compound & system & method & remark & result \\
\hline
amorphous In-Ga-Zn oxide (In:Ga:Zn = 2:2:1) & O atom (bonded to 1 In, 1 Ga and 1 Zn at 1.89 to 2.12 Å) (the higher in coupling of 2 such), defect-free, quenched sample 6 & LAK on r²SCAN geometries & such values missed their lab check; a learned potential made the glass & quadrupole coupling C_Q of ¹⁷O 5.67 MHz \\
antipolar orthorhombic (Pbca) Hf₀.₅Zr₀.₅O₂ with Ge on 3.12% of cation sites and uncompensated O vacancies on 3.12% of O sites & fully relaxed, single Zr₁₆Hf₁₅GeO₆₂ SQS & HSE06 on r²SCAN+rVV10 geometries & not checked against measurements & energy relative to the polar Pca21 phase 3.0 meV per formula unit \\
amorphous In-Ga-Zn-O (In:Ga:Zn = 2:1:3) & O atom (bonded to 1 Ga and 3 Zn; 2.99 Å from the defect) at an O vacancy (charge 0; the missing O was bonded to 1 In, 1 Ga and 2 Zn; nearest metals Ga at 1.7 Å, In at 1.9 Å, Zn at 2.0 Å, Zn at 2.6 Å and Ga at 2.8 Å) & r2SCAN & such values missed their lab check; a learned potential made the glass; it may ionize in a larger cell; the sign means little, as η is near 1 & quadrupole coupling C_Q of ¹⁷O 1.78 MHz; field-gradient asymmetry η 0.96 \\
fcc Ir bicrystal with substitutional Th at its Σ5 (210)[001] symmetric tilt boundary & 0.17 nm² of boundary per Th atom, tensile test along the boundary normal at T = 0 K, in-plane lattice constants held fixed, 30-site bicrystal, shortest in-plane dimension 3.9 Å, boundary separation 13 Å & RPBE & not checked against measurements; usually a few % past an instability & ideal tensile strength (the highest normal stress) 21.4 GPa \\
Ir_Ti in a-TiN & mean of the per-site values & r2SCAN & not checked against measurements; a learned potential made the glass & substitution energy (against bulk Ir and bulk Ti) 3.46 eV \\
SiH₃F_ads → SiH₃_ads + F_ads on silicon-terminated Mo₃Si(110) & - & optB88-vdW//rev-vdW-DF2 & the same calculation in rev-vdW-DF2 missed its lab check & activation barrier from the adsorbed reactant 0.55 eV; energy of the transition state relative to the gas-phase reactant -0.87 eV \\
the reaction SiCl3OCH3* → SiCl2OCH3* + Cl* on Si-terminated TaSi2(10-12) & - & harmonic transition-state theory on r²SCAN+rVV10//rev-vdW-DF2 & the same calculation in rev-vdW-DF2 missed its lab check on barriers & log10 of the forward rate constant in s⁻¹ (200 °C) 5.7; log10 of the forward rate constant in s⁻¹ (300 °C) 6.9; log10 of the forward rate constant in s⁻¹ (400 °C) 7.8; log10 of the backward rate constant in s⁻¹ (300 °C, per site at unit coverages) -4.9; log10 of the reaction probability per collision from the gas (300 °C) -5.9 \\
O_i in a-InGaZnO₄ (quench rate 3 K/ps) & at a site where it rests at charge 0 as a peroxide ion, with O bonded to Ga at 1.98 Å, In at 2.39 Å, In at 2.48 Å, and O bonded to Zn at 2.09 Å, Zn at 2.12 Å, Ga at 2.13 Å, Fermi level at the conduction band minimum, against ½O2 & HISS & a learned potential made the glass; not checked against measurements, and a related check on crystals missed; one site in one model; includes a lasting rearrangement of the glass & formation energy (charge -2) -1.47 eV \\